DFT results

| compound | space group | system | functional | remark | result |
|---|---|---|---|---|---|
| ZrO2 | Pca21 | interstitial B | r²SCAN with HSE06 band edges | a lower state may be missing; such peaks were too low in GaN | photoluminescence peak energy for radiative recombination of a valence-band hole with the defect in charge state -1 3.01 eV |
| IGZO | No. 160 | zinc-site barium | r²SCAN with HSE06 band edges + a polaron self-interaction correction | such peaks were too low in GaN | emission maximum assuming radiative electron capture by a center of charge +1 1.77 eV |
| 2H-molybdenum(IV) selenide | - | zinc in an interstitial position | r²SCAN+rVV10 with HSE06 band edges | a lower state may be missing; such peaks were too low in GaN | photoluminescence peak energy for radiative recombination of a valence-band hole with the defect in charge state 0 0.74 eV |
| alpha-Ga2O3 | R-3c | C on O's site | r²SCAN with HSE06 band edges | such peaks were too low in GaN | photoluminescence peak energy for radiative recombination of a valence-band hole with the defect in charge state +2 1.34 eV |
| low quartz (silicon(IV) oxide) | - | oxygen-site fluorine | r²SCAN with HSE06 band edges | such peaks were too low in GaN; this method missed its lab check on levels | photoluminescence peak energy for radiative recombination of a valence-band hole with the defect in charge state -1 2.27 eV |
| InAl7N8 | No. 8 | indium-site nickel, an ordered alloy | r²SCAN with HSE06 band edges | such peaks were too low in GaN; this method missed its lab check on levels | photoluminescence peak energy for radiative recombination of a valence-band hole with the defect in charge state -1 2.19 eV |
| YAl3N4 | No. 8 | aluminum-site chromium, an ordered alloy, on the 2a site with 4 N neighbours at a mean 1.95 Å | r²SCAN with HSE06 band edges | such peaks were too low in GaN; this method missed its lab check on levels | photoluminescence peak energy for radiative recombination of a valence-band hole with the defect in charge state 0 1.37 eV |
| hafnium zirconate | No. 2 | zirconium-site magnesium, an ordered alloy | r²SCAN with HSE06 band edges + a polaron self-interaction correction | a charge may not be stable; such peaks were too low in GaN | emission maximum assuming radiative electron capture by a center of charge -1 2.83 eV |